GW (G0W0@PBEsol) predicts that AlGa3SbP3 in R3m has a calculated lowest direct band-gap energy E_dir of 0.926 eV.
DFT (LDA) gives Pb2SSe in No. 123 an atomic volume of 26.4 Å^3/atom.
HSE06@PBE predicts that HfSi2O6 in No. 5 (+1.6% biaxial strain in the (001) plane, other dimensions held) has a calculated band gap of 6.66 eV.
rev-vdW-DF2 gives GaSe in No. 12 a conduction-band effective mass of 0.23 mₑ. In experiments on GaSe (phase not stated), the electron mass is 0.5 m_e (in the basal plane).